Simulation summary

SiGe in P-4m2, +1.5% biaxial strain in the (100) plane; GFN1-xTB (tight binding); volume 23.6 Å³ per atom
Pd4La2P3 in I-4m2; HISS+SOC; computed band gap 0.00 eV
Ni4Hf3 in I4/mmm; GGA-PBEsol (remark: without LO-TO splitting); highest zone-center phonon frequency 209 cm⁻¹
Cu2Fe3Ho in P6/mmm; r²SCAN; formation energy 0.02 eV per atom